DFT results

Rb2Al2O(OH)6 (space group Aea2) by r2SCAN meta-GGA → V/N 11.9 A^3/atom
Rb2Au2SeS (space group Amm2) by r²SCAN+rVV10 → V/N 30.1 A^3/atom
Y2ScAuO (space group P4/mmm, no. 123) by r2SCAN meta-GGA → V/N 19.4 A^3/atom
Y3Te2Se (space group C2/m, no. 12) by r²SCAN+rVV10 → V/N 27.2 A^3/atom
La4Ni3Sb8 (space group I-42m, no. 121) by r²SCAN+rVV10 → V/N 25.7 A^3/atom
K5ScO4 (space group Pmmn, no. 59) by r2SCAN meta-GGA → V/N 20.7 A^3/atom
Fr2Gd6N2Te7 (space group C2/m, no. 12) by r²SCAN+rVV10 → V/N 33.6 A^3/atom
RbLi6IrO6 (space group R-3m, no. 166) by r2SCAN meta-GGA → V/N 10.0 A^3/atom
Li8YO6 (space group R-3, no. 148) by r2SCAN meta-GGA → V/N 9.5 A^3/atom
Nb14MoRh (space group P4/mmm, no. 123) by r2SCAN meta-GGA → V/N 17.5 A^3/atom
InIrO4 (space group I41md, no. 109) by r2SCAN meta-GGA → V/N 11.8 A^3/atom
Ba4Zn3In (space group I4/mmm, no. 139) by r2SCAN meta-GGA → V/N 35.3 A^3/atom